First-principles data

When Rh at the Σ17 (530)[001] symmetric tilt boundary in bcc Mo (substituting for Mo 2.6 Å from the boundary plane, one solute atom per 0.87 nm²) is calculated with DFT (r2SCAN) (remark: this method missed its lab check), the segregation energy relative to a substitutional site in bulk Mo (negative = favorable segregation) is -0.48 eV.